Formula & Space group & Theory & States at the Fermi level [per eV per atom] \\
\hline
trigonal Ni₂ZnAl₂ & P3̄m1 & r²SCAN & 0.38 \\
tetragonal Sr₂Cu₃AuGe₄ & P4̄m2 & r²SCAN & 0.38 \\
rhombohedral NiAu₃Bi₈ & R3̄ & r²SCAN+rVV10 & 0.53 \\
orthorhombic Ti₅PdZn₄ & Pmmm & r²SCAN & 0.57 \\
monoclinic Pt₇Cu₃ & C2/m & r²SCAN & 0.73 \\
cubic KBaPb₄ & F4̄3m & r²SCAN & 0.58 \\
A-site-ordered perovskite YCu₃Mn₄O₁₂ & Im3̄ & r²SCAN+U & 0.17 \\
tetragonal Y₄NiZn₃ & P4/mmm & r²SCAN & 0.75 \\